Computed values

gas-phase reaction SbH2(nPr) → SbH + C3H8 by PBE0-D3(BJ) (remark: not checked against measurements) -> 298 K reaction enthalpy 67.9 kJ mol⁻¹, reaction entropy at 298 K and 1 bar 135 J/(mol K)
gas-phase reaction Sr(NEtMe)2 → SrH(NEtMe) + MeN=CHMe by ωB97M-V//PBE0-D3(BJ) (remark: not checked against measurements) -> 298 K reaction enthalpy 145.2 kJ mol⁻¹, G(products) − G(reactants) at 298 K and 1 bar 90 kJ mol⁻¹, G(products) − G(reactants) at 500 K and 1 bar 49 kJ mol⁻¹, G(products) − G(reactants) at 700 K and 1 bar 8 kJ mol⁻¹
vapor-phase conversion of Co(CH2CHCH2)(CO)3 and SiH2Cl2 into CoCl(CO)3 and SiH2ClCH2CHCH2 by exchange of ligands by PBE0-D3(BJ)//ωB97X-D3(BJ) (remark: not checked against measurements) -> ΔHr(T = 298 K) 19.7 kJ mol⁻¹
gas-phase oxidative addition Ir(acac)(CO)2 + N2H4 → Ir(acac)(NH2)2(CO)2, acac: acetylacetonate by r2SCAN-D4//ωB97X-D3(BJ) (remark: the same calculation in ωB97M-V missed its lab check on transition metals' reaction enthalpies) -> ΔHr(T = 298 K) -46.7 kJ mol⁻¹
homogeneous gas-phase silylation step HfI4 + Si2H6 → Hf(SiH3)I3 + SiH3I by PW6B95-D3(BJ)//ωB97X-D3(BJ) (remark: not checked against measurements) -> ΔHr(T = 298 K) 113.3 kJ mol⁻¹
gas-phase reaction TeCl2 + H2O → TeCl(OH) + HCl by PBE0-D3(BJ) (remark: not checked against measurements) -> 298 K reaction enthalpy 49.5 kJ mol⁻¹, reaction entropy at 298 K and 1 bar 2 J/(mol K)
the gas-phase reaction SiMeCl3 + NH3 → SiMeCl2(NH2) + HCl by PBE0-D3(BJ) -> 298 K reaction enthalpy 28.7 kJ mol⁻¹, reaction entropy at 298 K and 1 bar 13 J/(mol K)
gas-phase reaction WBr5 + H2 → WHBr4 + HBr by PBE0-D3(BJ) (remark: not checked against measurements; spin-orbit coupling is treated only roughly) -> 298 K reaction enthalpy 74.4 kJ mol⁻¹, reaction entropy at 298 K and 1 bar 43 J/(mol K)